| Formula | Symmetry | Case | Functional | Remark | Effective mass of electrons [m0] |
|---|---|---|---|---|---|
| SrCaTi4O10 | P1 | -2% biaxial strain in the (100) plane | r²SCAN | - | 1.21 |
| AlNi₂Hf₂As | No. 122 | - | GGA-PBEsol | doubtful | 0.47 |